Calculated properties

| compound | symmetry | functional | result |
|---|---|---|---|
| Na4Mn3TaS8 | R-3m | r2SCAN | ρλ along the worst axis 272 ×10⁻¹⁶ Ω m²; degree of transport spin polarisation 21 % |
| Ba5ScS6 | C2/m | r²SCAN+rVV10 | ρλ along the worst axis 65.1 ×10⁻¹⁶ Ω m² |
| Sr3Pt3In | C2/m | r2SCAN | ρλ along the worst axis 40.3 ×10⁻¹⁶ Ω m² |
| Sr8AsN4 | C2/m, no. 12 | r²SCAN+rVV10 | ρλ along the worst axis 372 ×10⁻¹⁶ Ω m²; degree of transport spin polarisation 1 % |
| WRu2 | C2/m | r2SCAN | ρλ along the worst axis 12.6 ×10⁻¹⁶ Ω m² |
| AgPdBa2 | P21/m, no. 11 | r2SCAN | ρλ along the worst axis 25.5 ×10⁻¹⁶ Ω m² |
| Sr5Si3 | I4/mcm, no. 140 | r2SCAN | ρλ along the worst axis 508 ×10⁻¹⁶ Ω m² |
| Ni2TiHf2 | P4/mbm, no. 127 | r2SCAN | ρλ along the worst axis 23.6 ×10⁻¹⁶ Ω m² |
| PtSrGe2 | R-3m, no. 166 | r2SCAN | ρλ along the worst axis 31.9 ×10⁻¹⁶ Ω m² |
| CuMnTi2 | P4/mmm, no. 123 | r2SCAN | ρλ along the worst axis 9.89 ×10⁻¹⁶ Ω m² |
| Y2TiIr3Si4 | P-4m2 | r2SCAN | ρλ along the worst axis 24.7 ×10⁻¹⁶ Ω m² |
| Zn4Au3Pd2 | C2/m, no. 12 | r2SCAN | ρλ along the worst axis 14.7 ×10⁻¹⁶ Ω m² |